α-cristobalite SiO2(101) with 4.9 single silanols per nm², band of the symmetric N-H stretch of NH2 bonded to Mo (one mode per cell) at the reacting site after the step O-MoCl4* + NH3 → O-MoCl3(NH2)* + HCl (earlier: MoCl5 binds at O-H and loses Cl as HCl), 1.6 nm² cell
functional: r2SCAN+rVV10
remark: not checked against measurements; the product may have lower forms
infrared intensity (per cell, field normal to the surface): 0.0 km/mol

Si (001) (2×1 phase, H-capped elsewhere), band of the antisymmetric deformation of SiH3 bonded to Si (2 modes per cell) at the reacting site after the step Si2H6(g) → Si2H5* + H* (at the two atoms of one dimer (bare Si and bare Ge)), 2.4 nm² supercell
functional: DFT (PBEsol)
remark: not checked against measurements; the product may have lower forms; rough, from few k-points
infrared intensity (per cell, summed over both in-plane directions): 93 km/mol

hydroxyl-terminated monoclinic HfO2(-111) with 2.3 terminal and 2.3 bridged OH per nm², band of the symmetric N-C stretch of CH3 bonded to N (mixed with the rock of CH3 bonded to N; one mode per cell) at the reacting site after the step O-H* + SiMe2(NMe2)2 → O-SiMe2(NMe2)* + HNMe2, 1.3 nm² supercell
functional: r2SCAN+rVV10
remark: not checked against measurements; the product may have lower forms
infrared intensity (per cell, field normal to the surface): 14 km/mol

bare AlN(10-10), band of the antisymmetric deformation of CH3 bonded to N (the higher in wavenumber of 2 such; 2 modes per cell) at the reacting site after the step SiMe3(NMe2) → SiMe3* + NMe2*, 0.9 nm² supercell
functional: DFT (PBEsol)
remark: not checked against measurements; the product may have lower forms
infrared intensity (per cell, field normal to the surface): 4.7 km/mol

H-terminated Ge(100)-(2×1) (one H per dimer atom), band of the N-C stretch of CH3 bonded to N (mixed with the skeletal bend at Hf bonded to Ge and three N; N-C stretch of CH2 bonded to C and N; the higher in wavenumber of 2 such; one mode per cell) at the reacting site after the step Ge-H* + Hf(NEtMe)4 → Ge-Hf(NEtMe)3* + HNEtMe, 1.3 nm² supercell
functional: rev-vdW-DF2
remark: not checked against measurements; the product may have lower forms
infrared intensity (per cell, field normal to the surface): 5.3 km/mol

(0001) surface of β-Si3N4 bearing 6.0 NH2 and 6.0 NH per square nanometer, band of the scissor of NH2 bonded to Si (4 modes per cell) at the reacting site before the step N-H* + SiMe3(NMe2) → N-SiMe2(NMe2)* + CH4, 1.5 nm² supercell
functional: r2SCAN+rVV10
remark: not checked against measurements
infrared intensity (per cell, field normal to the surface): 120 km/mol

hydroxylated monoclinic ZrO2(-111) (bridging OH density 4.5 nm⁻²), band of the O-H stretch of OH bonded to two Zr (4 modes per cell) at the reacting site before the step O-H* + MoO2Cl2 → O-MoO2Cl* + HCl, 1.3 nm² supercell
functional: r2SCAN+rVV10
remark: not checked against measurements
infrared intensity (per cell, field normal to the surface): 33 km/mol